First-principles data

Crystal & Space group & Case & Method & Remark & Result \\
\hline
monoclinic ZrO$_{2}$ & - & vanadium dopant on a Zr site, charge -2, spin 3/2, about C1 symmetry, nucleus: Zr with 7 O at 2.03 to 2.28 Å, 3.14 Å from the atom with the most spin & hybrid DFT (HSE06) & not checked against measurements & C$_{Q}$(⁹¹Zr) -24.5 MHz; asymmetry parameter of the electric-field-gradient (EFG) tensor 0.35 \\
HfZrO4 & Pc & Ga on Hf's site next to La on Hf's site, polar orthorhombic phase, Hf and Zr in alternate (001) planes, charge -1, spin 1/2, about C1 symmetry, nucleus: Zr with 7 O at 2.05 to 2.32 Å, 2.15 Å from the atom with the most spin & PBEsol on HSE06 geometries & this charge is never the stable one & C$_{Q}$(⁹¹Zr) 25.9 MHz; spin density integrated over the atom's Voronoi cell 0.008 electrons \\